Simulation summary

Within transition-state theory on HSE06-D3(BJ)//r²SCAN+rVV10, the reaction O-H* + MoCl5 → O-MoCl4* + HCl at a full inhibitor layer of butanethiol (bound by BuSH + OH* → C4H9S* + H2O; 2.7 per nm²) on OH-terminated amorphous TiO₂ (4.1 OH nm⁻²) (lateral cell area 1.46 nm², under 10 Pa of gas) (remark: not checked against measurements; a lower path may exist; an unconfirmed saddle; one patch of a glass that a learned potential made; other bonds change too; with estimated vibrations) is found to have a log10 of the net rate per site in s⁻¹, ignoring competing reactions (250 °C) of -5.0, a log10 of the net rate per site in s⁻¹, ignoring competing reactions (400 °C) of -2.4 and a log10 of the net rate per site in s⁻¹, ignoring competing reactions (550 °C) of -2.2.
Within optB88-vdW//rev-vdW-DF2, the elementary step CH₃CO* + * → CH₃* + CO* on Ir(211) (remark: the same calculation in rev-vdW-DF2 missed its lab check) is found to have an activation barrier from the adsorbed reactant of 0.92 eV.
Within PBEsol (partly with r²SCAN force constants) + T-matrix and Boltzmann transport, interstitial zinc (Znᵢ) in cubic boron monoarsenide in F-43m, no. 216 (defect charge +2, concentration 1e20 cm⁻³, carrier-phonon scattering not included) (remark: the same calculation in r2SCAN missed its lab check on dopants that give free carriers) is found to have a lattice thermal conductivity at 300 K (with only the defect's force-constant change, as if it had no mass) of 174 W/(m K).
Within r²SCAN, V_O near the interfaces of a HfO₂/SiO₂ bilayer on Si(110) (0.5 Å into the amorphous SiO2 from interface 1, the upper (110) face of Si against SiO2, total charge 0, reaction: Si-Si + H2 → Si-H + H-Si) (remark: one path at one site in one model; not checked against measurements) is found to have a forward barrier of 1.18 eV, a reverse barrier of 1.91 eV and a reaction energy (final less initial state) of -0.73 eV.